Simulation summary

C₄Ge₃Sn, 2D form by DFT-HSE06 (remark: doubtful: it includes the strain energy of another functional's geometry) → mixing enthalpy ΔH_mix with respect to GeC and SnC in the same 2D structure 43.00 meV/atom
C₄GeSn₃, 2D form by DFT-HSE06 (remark: doubtful: it includes the strain energy of another functional's geometry) → mixing enthalpy ΔH_mix with respect to GeC and SnC in the same 2D structure 36.87 meV/atom